Relaxed structures from a DFT study of interstitial N at the threading mixed (a+c) dislocation in GaN (P63mc)

They can include metastable forms and reference structures, such as a clean host or a free molecule. Learned potentials proposed many of the starting structures, and made any amorphous part.

The defect in the dipole's cell (Ga336N337, charge -2, net moment 1 μB), relaxed in r2SCAN:
673
Lattice="19.2073 -19.3712 2.4399 18.9034 19.3712 -3.2153 0 0 10.3674" pbc="T T T"
N 21.733 9.209 -1.768
N 17.014 11.976 -1.849
N 23.366 11.987 -1.783
N 20.211 11.974 -1.743
N 15.666 14.821 -1.748
Ga 13.718 10.145 -1.558
N 18.821 14.758 -1.63
N 21.973 14.755 -1.621
Ga 28.054 7.439 -1.503
Ga 26.467 10.155 -1.364
N 20.664 17.535 -1.412
N 17.497 17.571 -1.408
Ga 16.921 10.106 -1.266
Ga 15.406 12.935 -1.288
Ga 24.926 7.417 -1.197
Ga 23.318 10.151 -1.171
Ga 24.961 12.91 -1.176
Ga 26.63 4.708 -1.128
Ga 18.559 7.343 -1.134
Ga 21.768 7.383 -1.08
Ga 20.137 10.124 -1.138
Ga 18.617 12.89 -1.108
Ga 21.806 12.901 -1.075
Ga 17.258 15.688 -0.954
Ga 20.341 4.61 -0.908
Ga 23.513 4.648 -0.939
Ga 20.419 15.669 -0.915
Ga 28.592 2.067 -0.807
Ga 25.437 1.926 -0.707
Ga 19.113 18.449 -0.69
Ga 35.341 0.962 -0.609
Ga 32.192 1.237 -0.611
Ga 19.133 1.823 -0.619
Ga 22.288 1.868 -0.636
Ga 30.318 -0.592 -0.515
Ga 27.285 -0.762 -0.377
N 32.572 4.773 -0.362
Ga 24.176 -0.881 -0.341
N 7.074 4.642 -0.29
Ga 12.853 0.55 -0.133
Ga 34.171 3.766 -0.107
N 10.338 4.584 -0.132
N 8.853 7.394 -0.08
Ga 9.888 0.845 0.022
Ga 6.743 0.914 0.038
Ga 29.205 -3.401 0.129
Ga 3.581 0.918 0.058
N 10.51 10.185 0.072
N 12.117 7.332 0.203
Ga 16.782 -3.801 0.317
Ga 5.448 3.696 0.261
Ga 8.654 3.671 0.32
N 29.565 4.784 0.273
N 13.687 4.428 0.37
Ga 7.211 6.47 0.442
N 27.993 7.461 0.437
N 13.751 10.152 0.417
Ga 11.918 3.592 0.533
Ga 10.43 6.422 0.622
N 15.345 7.275 0.587
N 26.422 10.177 0.58
N 12.213 -4.775 0.734
N 31.732 -4.471 0.747
Ga 31.196 4.049 0.726
N 24.905 7.412 0.749
N 16.941 10.114 0.7
N 15.41 12.956 0.68
Ga 15.399 -6.592 0.838
Ga 31.401 -6.384 0.781
N 26.603 4.683 0.814
N 18.579 7.326 0.829
Ga 12.087 9.213 0.849
N 20.137 10.129 0.819
N 23.297 10.161 0.779
N 24.916 12.941 0.773
N 10.656 -7.444 0.891
N 17.148 4.5 0.939
Ga 29.617 6.588 0.891
N 21.772 7.371 0.874
N 18.609 12.911 0.852
N 21.779 12.924 0.878
N 33.532 -1.661 1.04
N 23.527 4.622 1.012
Ga 13.673 6.295 0.999
N 17.211 15.722 1.004
N 20.377 15.704 1.039
Ga 13.85 -9.278 1.079
N 28.639 1.993 1.145
N 20.372 4.579 1.051
Ga 28.032 9.263 1.067
Ga 13.719 12.031 1.087
N 7.57 -7.395 1.243
Ga 13.851 -4.045 1.191
Ga 15.291 9.164 1.19
Ga 12.287 -6.586 1.342
N 9.242 -4.672 1.272
N 35.369 1.028 1.349
N 32.23 1.313 1.329
N 19.164 1.776 1.34
N 22.32 1.834 1.32
N 25.476 1.88 1.252
Ga 26.513 6.523 1.316
Ga 24.894 9.242 1.348
N 19.074 18.492 1.264
Ga 33.338 -3.559 1.376
N 30.291 -0.567 1.416
N 16.015 1.625 1.362
Ga 28.204 3.822 1.404
Ga 16.959 6.394 1.409
Ga 18.526 9.193 1.412
Ga 16.961 11.973 1.366
Ga 10.704 -9.247 1.507
N 6.188 -4.614 1.503
Ga 23.38 6.476 1.523
Ga 21.733 9.219 1.463
Ga 20.184 11.968 1.484
Ga 23.363 11.985 1.451
Ga 15.51 14.796 1.453
N 11.203 -1.988 1.561
N 24.204 -0.919 1.612
N 27.324 -0.834 1.576
Ga 15.626 3.502 1.608
Ga 20.197 6.446 1.554
Ga 18.76 14.738 1.59
Ga 21.942 14.741 1.61
N 8.069 -1.854 1.684
N 14.752 -1.378 1.702
N 17.89 -1.065 1.723
N 21.057 -0.966 1.655
Ga 25.138 3.734 1.678
Ga 9.18 -6.509 1.787
N 4.918 -1.834 1.767
Ga 35.17 -0.86 1.775
N 12.834 0.572 1.798
Ga 18.817 3.65 1.75
Ga 22 3.697 1.768
N 34.146 3.851 1.828
Ga 17.457 17.531 1.81
Ga 20.631 17.511 1.814
Ga 10.845 -3.826 1.854
N 22.984 -3.711 1.924
N 26.149 -3.668 1.938
Ga 32.114 -0.636 1.889
N 19.849 -3.755 2.013
N 3.607 0.942 2.013
N 6.765 0.939 1.992
N 9.898 0.88 1.973
Ga 23.953 0.953 2.034
Ga 27.132 1.039 1.972
Ga 30.339 1.397 2.001
N 23.07 -14.727 2.123
N 24.796 -6.463 2.146
Ga 7.788 -3.711 2.14
N 29.31 -3.537 2.067
Ga 17.666 0.823 2.111
Ga 20.795 0.91 2.076
Ga 33.842 1.993 2.136
N 19.904 -14.726 2.198
N 24.823 -11.971 2.243
N 21.609 -6.494 2.178
N 5.47 3.718 2.218
N 21.629 -11.986 2.269
N 23.261 -9.232 2.25
N 26.477 -9.204 2.3
N 28.04 -6.41 2.282
N 16.76 -3.888 2.254
Ga 4.666 -3.694 2.265
Ga 25.843 -1.789 2.343
Ga 28.992 -1.668 2.318
Ga 14.655 0.577 2.253
N 8.68 3.701 2.282
N 16.785 -14.667 2.396
N 18.475 -11.978 2.437
N 20.089 -9.255 2.357
N 18.467 -6.546 2.371
Ga 19.537 -1.888 2.436
Ga 22.688 -1.84 2.369
Ga 12.871 -1.384 2.4
Ga 9.712 -1 2.382
N 7.229 6.487 2.403
Ga 19.62 -18.455 2.541
Ga 16.381 -2.04 2.535
Ga 3.371 -0.924 2.5
Ga 6.537 -0.929 2.454
N 11.943 3.599 2.488
N 31.08 3.764 2.543
N 16.938 -9.266 2.624
Ga 24.614 -4.587 2.64
N 10.463 6.44 2.589
Ga 21.481 -15.688 2.73
N 31.362 -6.456 2.719
Ga 21.463 -4.628 2.678
Ga 27.832 -4.504 2.742
Ga 11.564 1.711 2.7
Ga 2.056 1.844 2.743
Ga 8.392 1.823 2.718
Ga 5.222 1.851 2.712
Ga 18.342 -15.685 2.849
Ga 23.225 -12.91 2.85
N 15.339 -11.945 2.762
Ga 23.227 -7.376 2.829
N 15.341 -6.571 2.776
N 29.554 6.532 2.829
N 12.117 9.214 2.824
Ga 20.065 -12.926 2.946
Ga 21.695 -10.159 2.934
Ga 24.872 -10.127 2.899
Ga 20.082 -7.417 2.946
Ga 26.433 -7.329 2.869
Ga 18.375 -4.69 2.856
Ga 7.1 4.617 2.934
Ga 32.682 4.678 2.883
Ga 28.081 -10.117 3.017
N 13.792 -9.249 3.019
Ga 31.284 -4.459 3.039
N 13.73 -3.789 3.013
N 13.739 6.316 2.977
N 27.983 9.236 3.008
Ga 18.553 -10.173 3.121
Ga 29.669 -7.301 3.126
Ga 10.358 4.543 3.083
Ga 8.85 7.385 3.14
N 13.731 12.091 3.054
Ga 16.941 -12.898 3.187
N 12.211 -11.905 3.209
Ga 16.968 -7.45 3.238
N 15.318 9.182 3.163
N 12.222 -6.534 3.281
Ga 15.316 -4.732 3.334
N 33.233 -3.528 3.307
N 28.107 3.736 3.342
N 26.459 6.482 3.26
N 24.868 9.226 3.294
Ga 10.48 10.202 3.296
N 16.987 11.993 3.334
N 10.647 -9.214 3.448
N 16.987 6.381 3.375
Ga 12.085 7.317 3.414
N 18.544 9.192 3.373
N 21.73 9.21 3.416
N 20.201 11.977 3.441
N 23.362 11.987 3.401
N 15.604 14.835 3.427
Ga 15.417 -10.154 3.455
N 15.553 3.517 3.544
Ga 29.71 4.732 3.516
N 20.191 6.425 3.511
N 23.349 6.446 3.473
Ga 13.836 -12.817 3.607
N 25.074 3.682 3.624
Ga 13.761 4.435 3.62
Ga 13.68 10.188 3.626
N 18.805 14.758 3.551
N 21.967 14.755 3.563
Ga 13.845 -7.454 3.678
N 9.119 -6.468 3.73
N 35.134 -0.82 3.728
N 18.777 3.619 3.708
N 21.953 3.655 3.722
Ga 28.054 7.439 3.681
N 10.747 -3.743 3.789
N 32.099 -0.603 3.83
Ga 15.3 7.3 3.797
Ga 26.466 10.155 3.819
N 20.662 17.535 3.771
N 17.493 17.577 3.774
Ga 12.273 -10.119 3.878
N 27.072 0.983 3.929
N 30.288 1.323 3.943
Ga 16.908 10.116 3.915
Ga 15.365 12.942 3.893
Ga 12.36 -4.732 3.98
N 20.745 0.86 4.029
N 23.894 0.901 3.989
Ga 18.555 7.348 4.049
Ga 24.925 7.417 3.987
Ga 20.132 10.126 4.046
Ga 23.316 10.151 4.013
Ga 24.959 12.91 4.008
Ga 10.72 -7.424 4.136
N 7.72 -3.662 4.085
N 17.618 0.785 4.06
N 33.845 2.075 4.086
Ga 26.63 4.707 4.055
Ga 21.767 7.383 4.104
Ga 18.605 12.89 4.077
Ga 21.801 12.9 4.109
N 4.613 -3.654 4.216
Ga 33.481 -1.784 4.238
N 14.621 0.549 4.185
Ga 17.091 4.556 4.152
Ga 23.516 4.645 4.245
Ga 17.265 15.698 4.232
N 22.638 -1.891 4.323
N 25.795 -1.841 4.298
N 28.938 -1.746 4.27
N 12.822 -1.319 4.335
N 9.653 -0.951 4.341
Ga 20.341 4.611 4.275
Ga 20.415 15.669 4.268
N 19.488 -1.943 4.39
N 6.479 -0.883 4.409
Ga 28.597 2.069 4.376
N 19.645 -18.421 4.496
Ga 7.594 -7.394 4.484
Ga 9.271 -4.695 4.517
N 16.381 -2.119 4.484
N 3.323 -0.882 4.454
Ga 22.293 1.866 4.547
Ga 25.45 1.913 4.478
Ga 19.116 18.452 4.494
N 21.411 -4.671 4.629
N 24.583 -4.625 4.598
Ga 35.344 0.96 4.567
Ga 32.203 1.232 4.563
Ga 15.985 1.725 4.582
Ga 19.135 1.823 4.565
N 21.499 -15.664 4.683
Ga 6.179 -4.628 4.74
N 27.802 -4.556 4.707
Ga 30.317 -0.552 4.673
N 11.499 1.787 4.658
N 2.01 1.886 4.696
N 5.178 1.892 4.667
N 8.349 1.87 4.674
N 18.35 -15.648 4.798
N 23.231 -12.895 4.804
N 23.199 -7.395 4.783
N 26.417 -7.351 4.833
N 18.297 -4.749 4.8
Ga 11.155 -2.07 4.795
Ga 24.194 -0.886 4.841
Ga 27.33 -0.807 4.808
N 32.576 4.773 4.821
N 20.057 -12.909 4.895
N 21.677 -10.158 4.885
N 24.871 -10.127 4.857
N 20.034 -7.439 4.893
Ga 8.04 -1.884 4.912
Ga 14.728 -1.283 4.94
Ga 17.871 -0.995 4.946
Ga 21.039 -0.925 4.882
N 7.076 4.647 4.896
N 28.097 -10.118 4.984
N 31.063 -4.465 4.98
Ga 4.889 -1.855 4.996
N 16.913 -12.874 5.128
N 18.516 -10.172 5.066
N 29.668 -7.317 5.089
Ga 12.854 0.552 5.05
Ga 34.172 3.765 5.076
N 10.338 4.589 5.052
N 8.859 7.409 5.108
N 16.898 -7.481 5.18
Ga 19.841 -3.712 5.247
Ga 22.973 -3.677 5.154
Ga 26.151 -3.63 5.166
Ga 9.888 0.846 5.206
Ga 3.582 0.919 5.242
Ga 6.744 0.915 5.222
Ga 18.101 -17.513 5.258
N 15.198 -4.822 5.271
Ga 29.411 -3.574 5.281
N 10.526 10.231 5.27
Ga 19.957 -14.762 5.433
Ga 23.109 -14.753 5.353
N 15.362 -10.169 5.396
Ga 21.612 -6.466 5.41
Ga 24.783 -6.433 5.372
Ga 5.449 3.698 5.445
N 12.117 7.347 5.387
N 13.773 -12.848 5.546
Ga 21.662 -11.996 5.502
Ga 24.839 -11.977 5.47
Ga 23.271 -9.219 5.48
Ga 26.469 -9.19 5.522
Ga 27.998 -6.376 5.497
Ga 16.784 -3.8 5.501
Ga 8.654 3.674 5.504
N 29.566 4.786 5.455
Ga 16.86 -14.722 5.635
Ga 20.117 -9.245 5.594
N 13.769 -7.489 5.617
Ga 18.49 -6.515 5.612
N 13.682 4.436 5.551
Ga 7.215 6.478 5.627
N 27.993 7.462 5.621
N 13.732 10.204 5.597
Ga 18.529 -11.997 5.676
Ga 11.917 3.596 5.717
N 12.211 -10.146 5.817
Ga 31.24 -6.228 5.79
Ga 10.432 6.43 5.806
N 15.337 7.291 5.768
N 26.422 10.177 5.763
Ga 16.987 -9.274 5.865
N 12.212 -4.776 5.917
Ga 31.199 4.053 5.907
N 24.904 7.413 5.932
N 16.939 10.12 5.88
N 15.42 12.972 5.857
Ga 15.408 -11.981 6.003
Ga 15.399 -6.591 6.022
N 26.603 4.685 5.997
N 18.577 7.328 6.011
Ga 12.089 9.231 6.036
N 20.136 10.13 6.002
N 23.297 10.161 5.963
N 18.608 12.914 6.036
N 24.916 12.941 5.957
N 10.655 -7.444 6.075
N 17.146 4.504 6.121
Ga 29.618 6.589 6.074
N 21.771 7.371 6.058
N 21.779 12.924 6.062
N 33.539 -1.61 6.214
N 20.372 4.58 6.234
N 23.528 4.622 6.196
Ga 13.671 6.302 6.183
Ga 13.706 12.101 6.235
N 17.217 15.728 6.182
N 20.378 15.705 6.221
Ga 13.85 -9.278 6.263
N 28.645 1.999 6.328
Ga 28.032 9.264 6.251
N 7.568 -7.395 6.427
Ga 13.851 -4.045 6.374
N 25.48 1.879 6.434
Ga 15.285 9.184 6.368
N 19.073 18.493 6.447
Ga 12.281 -11.944 6.452
Ga 12.287 -6.586 6.526
N 9.241 -4.673 6.456
N 35.374 1.045 6.53
N 32.234 1.337 6.505
N 16.017 1.625 6.546
N 19.165 1.777 6.523
N 22.322 1.834 6.504
Ga 26.513 6.525 6.5
Ga 24.894 9.242 6.532
Ga 33.467 -3.442 6.642
N 30.303 -0.544 6.6
Ga 28.204 3.827 6.588
Ga 16.956 6.4 6.591
Ga 18.524 9.194 6.595
Ga 21.732 9.219 6.647
Ga 16.962 11.973 6.552
Ga 23.363 11.985 6.635
Ga 10.704 -9.247 6.69
N 6.186 -4.614 6.687
N 11.203 -1.988 6.745
Ga 20.196 6.447 6.737
Ga 23.38 6.476 6.706
Ga 20.185 11.969 6.667
Ga 15.541 14.781 6.667
N 21.061 -0.965 6.838
N 24.213 -0.918 6.795
N 27.337 -0.839 6.752
Ga 15.63 3.502 6.794
Ga 18.766 14.739 6.781
Ga 21.944 14.741 6.794
N 8.069 -1.854 6.868
N 14.753 -1.377 6.886
N 17.892 -1.065 6.907
Ga 18.818 3.652 6.933
Ga 25.139 3.734 6.86
Ga 9.179 -6.51 6.971
Ga 10.845 -3.826 7.037
N 4.917 -1.835 6.951
Ga 35.191 -0.827 6.971
N 12.835 0.572 6.981
Ga 22 3.698 6.951
N 34.148 3.858 7.012
Ga 17.457 17.533 7.001
Ga 20.631 17.512 6.999
N 22.999 -3.709 7.108
N 26.188 -3.659 7.125
Ga 32.121 -0.592 7.079
Ga 27.137 1.039 7.147
N 18.058 -17.462 7.212
N 19.856 -3.754 7.197
N 3.607 0.942 7.197
N 6.765 0.939 7.176
N 9.898 0.881 7.157
Ga 23.955 0.953 7.216
Ga 30.346 1.43 7.199
N 23.072 -14.725 7.307
N 24.803 -6.459 7.331
Ga 7.787 -3.711 7.323
N 29.456 -3.541 7.255
Ga 17.668 0.823 7.295
Ga 20.796 0.91 7.259
Ga 33.846 2.004 7.325
N 19.905 -14.726 7.382
N 24.826 -11.967 7.427
N 23.264 -9.228 7.434
N 21.613 -6.492 7.362
N 16.763 -3.888 7.438
Ga 4.663 -3.694 7.449
Ga 14.656 0.578 7.436
N 5.472 3.72 7.402
N 21.63 -11.984 7.453
N 20.091 -9.254 7.541
N 26.482 -9.192 7.485
N 28.044 -6.39 7.466
Ga 25.85 -1.782 7.529
Ga 29.005 -1.656 7.471
N 8.68 3.702 7.465
N 16.786 -14.668 7.579
N 18.476 -11.977 7.621
N 18.469 -6.545 7.554
Ga 19.54 -1.888 7.619
Ga 22.693 -1.839 7.551
Ga 12.872 -1.384 7.584
Ga 9.712 -1 7.566
Ga 6.537 -0.929 7.637
N 7.235 6.494 7.587
Ga 19.621 -18.455 7.723
Ga 16.382 -2.04 7.718
Ga 3.371 -0.924 7.684
N 11.944 3.599 7.672
N 31.077 3.761 7.724
N 16.939 -9.265 7.807
N 31.345 -6.222 7.816
Ga 24.634 -4.582 7.82
N 10.466 6.442 7.772
Ga 21.483 -15.687 7.913
N 15.34 -11.945 7.946
Ga 21.471 -4.626 7.861
Ga 27.874 -4.486 7.906
Ga 11.564 1.711 7.884
Ga 2.058 1.845 7.926
Ga 8.392 1.824 7.901
Ga 5.223 1.852 7.896
Ga 18.343 -15.685 8.031
Ga 23.228 -12.907 8.033
Ga 23.233 -7.372 8.013
N 15.342 -6.57 7.96
Ga 18.378 -4.689 8.039
N 29.554 6.531 8.012
N 12.131 9.212 8.009
Ga 20.067 -12.925 8.129
Ga 21.698 -10.157 8.117
Ga 24.878 -10.121 8.083
Ga 20.085 -7.416 8.13
Ga 26.443 -7.317 8.06
Ga 7.102 4.621 8.117
Ga 32.68 4.678 8.068
Ga 28.092 -10.093 8.203
N 13.793 -9.249 8.203
N 13.732 -3.789 8.196
N 13.742 6.312 8.161
N 27.983 9.236 8.192
N 13.817 12.014 8.21
Ga 18.554 -10.172 8.305
Ga 29.704 -7.225 8.28
Ga 31.179 -4.296 8.33
Ga 10.358 4.543 8.266
Ga 8.857 7.395 8.322
N 15.344 9.155 8.34
Ga 16.942 -12.898 8.37
N 12.212 -11.904 8.393
Ga 16.969 -7.449 8.422
N 26.459 6.483 8.444
N 12.222 -6.534 8.465
Ga 15.318 -4.731 8.517
N 33.245 -3.536 8.496
N 28.106 3.738 8.525
N 24.869 9.226 8.478
Ga 10.503 10.223 8.471
Ga 15.418 -10.154 8.639
N 10.647 -9.214 8.631
N 16.995 6.372 8.558
Ga 12.087 7.313 8.598
N 18.553 9.185 8.556
N 15.555 3.514 8.729
Ga 29.709 4.732 8.702
N 20.194 6.423 8.694
N 23.349 6.447 8.656
Ga 13.838 -12.817 8.79
N 25.07 3.689 8.805
Ga 13.762 4.431 8.803
Ga 13.845 -7.454 8.861
N 9.119 -6.469 8.914
N 35.13 -0.82 8.917
N 18.779 3.617 8.891
N 21.952 3.656 8.905
N 10.747 -3.743 8.972
N 32.099 -0.585 9.008
Ga 15.31 7.284 8.981
Ga 12.274 -10.119 9.061
N 27.051 1.007 9.104
N 30.284 1.321 9.136
Ga 12.361 -4.732 9.164
N 17.617 0.784 9.243
N 20.741 0.86 9.212
N 23.886 0.905 9.171
Ga 10.721 -7.424 9.32
N 7.721 -3.663 9.268
N 33.84 2.077 9.274
Ga 17.095 4.552 9.337
N 4.613 -3.654 9.399
N 28.855 -1.675 9.411
N 14.62 0.549 9.369
N 22.627 -1.891 9.504
N 25.771 -1.832 9.482
Ga 33.462 -1.766 9.457
N 12.821 -1.319 9.518
N 9.653 -0.952 9.524
N 19.483 -1.944 9.573
N 3.322 -0.882 9.637
N 6.479 -0.884 9.592
N 19.646 -18.42 9.68
Ga 7.594 -7.394 9.668
Ga 9.271 -4.696 9.7
N 16.379 -2.12 9.668
N 21.405 -4.673 9.811
N 24.564 -4.628 9.774
Ga 15.985 1.723 9.767
N 11.499 1.786 9.841
N 21.5 -15.663 9.866
Ga 6.179 -4.628 9.924
N 27.762 -4.541 9.859
N 2.009 1.886 9.88
N 5.177 1.89 9.85
N 8.349 1.868 9.857
N 18.352 -15.643 9.981
N 23.234 -12.893 9.988
N 24.879 -10.121 10.04
N 23.206 -7.394 9.967
N 26.444 -7.338 10.023
N 18.295 -4.75 9.983
Ga 11.155 -2.071 9.978
N 20.059 -12.907 10.078
N 21.68 -10.157 10.068
N 20.035 -7.439 10.077
N 30.975 -3.737 10.097
Ga 8.04 -1.884 10.095
Ga 14.727 -1.284 10.124
Ga 17.869 -0.995 10.129
Ga 21.032 -0.925 10.066
N 18.517 -10.172 10.249
N 28.115 -10.096 10.168
Ga 4.889 -1.855 10.18
N 16.914 -12.871 10.312
N 29.759 -7.237 10.266
Ga 22.962 -3.677 10.337
Ga 26.114 -3.626 10.346
Ga 18.107 -17.505 10.443
N 16.898 -7.481 10.364
Ga 19.838 -3.713 10.43
Ga 23.11 -14.752 10.536
N 15.197 -4.822 10.454
Ga 19.959 -14.76 10.617
N 15.362 -10.169 10.58
Ga 21.614 -6.466 10.593
Ga 24.792 -6.431 10.556
N 13.772 -12.849 10.73
Ga 21.664 -11.994 10.686
Ga 24.842 -11.974 10.653
Ga 23.275 -9.218 10.664
Ga 26.477 -9.182 10.707
Ga 28.032 -6.346 10.684
Ga 16.861 -14.718 10.82
Ga 20.119 -9.245 10.778
N 13.77 -7.489 10.801
Ga 18.491 -6.515 10.795
Ga 18.529 -11.996 10.86
N 12.211 -10.146 11.001
Ga 16.988 -9.275 11.049
Ga 15.408 -11.981 11.187
Ga 12.281 -11.943 11.636
N 18.056 -17.462 12.397
